DFT results

GGA-PBEsol predicts that KSnP (P63mc) (remark: doubtful) has a mean electron effective mass of 0.31 m_e.